bcc Mo asymmetric Σ75 (3 -4 0)/(2 -11 10) GB, 52.2° misorientation, with interstitial C, site 1 of 140, sorted from most to least stable with an ML potential, 0.67 solute atoms nm⁻² / LAK + Landauer transport (remark: the same calculation in r2SCAN missed its lab check on pure metals' clean boundaries) / segregation-induced change in GB specific resistance: 0.025 fΩ m² / specific resistance: 1.02 fΩ m² / mean electron reflectance with the (3 -4 0) grain as the incident side: 54.1 % / mean electron reflectance with the (2 -11 10) grain as the incident side: 53.4 % / area-normalised Landauer conductance, G/A: 0.5253 ×10¹⁵ S/m²
Ni segregated at the fcc Cu Σ5 (310)[001] symmetric tilt GB, substituted for Cu, areal solute concentration 1.24 atoms/nm² / r2SCAN + Landauer transport (remark: this method missed its lab check on pure metals' clean boundaries; the solute hardly binds there; the solute's site lies off the boundary plane) / segregation-induced change in GB specific resistance: 0.017 fΩ m² / specific resistance: 0.170 fΩ m² / mean electron reflectance: 16.3 % / area-normalised Landauer conductance, G/A: 0.9576 ×10¹⁵ S/m²